First-principles data

DFT (r2SCAN) gives In3Sr7O2 (Cmmm) (remark: metallic, and in good metals electrons carry most of the heat) a bulk over shear modulus of 1.46, a longitudinal sound speed of 4.00 km/s, a transverse sound speed of 2.39 km/s, a mean sound speed of 2.65 km/s, a Debye temperature of 258 K and a minimum lattice thermal conductivity of 0.52 W/(m K).
r2SCAN+rVV10 predicts that VCoCs2S4 (Fddd) has an energy above hull of 0.0 meV/atom, a cohesive energy of 4.23 eV/atom and a density of 3.67 g/cm³.
DFT (r2SCAN) gives Au3PtPd8 (P-1) a volume of 16 Å³/atom.
DFT (r2SCAN) gives Rh2La2Si (C2/c) a mean Bader charge (La) of 1.34 e, a mean Bader charge (Rh) of -1.21 e and a mean Bader charge (Si) of -0.27 e.